Calculated properties

Compound  Case  Method  Remark  out-of-plane IR intensity per cell [km/mol]
α-cristobalite SiO2(101) with 4.9 single silanols per nm²  band of the symmetric C-H stretch of CH3 bonded to C (mixed with the antisymmetric C-H stretch of CH3 bonded to N; one mode per cell) at the reacting site before the step O-Hf(NEtMe)(OH)2* + H2O → O-Hf(OH)3* + HNEtMe (earlier: Hf(NEtMe)4 binds at O-H and loses NEtMe as HNEtMe, then H2O replaces the grafted group's NEtMe with OH, releasing HNEtMe (twice)), 1.6 nm² cell  GGA-PBEsol  not checked against measurements  0.5